Computed values

InZrSe2 (space group P-3m1) by r2SCAN+rVV10 → E_f -1.1 eV per atom
V12InAl3 (space group Pmmm) by r2SCAN → E_f -0.1 eV per atom
Cu2Br3Cl (space group C2/m) by r2SCAN+rVV10 → E_f -0.5 eV per atom
Y16Ru5In14 (space group P2/m) by r2SCAN → E_f -0.6 eV per atom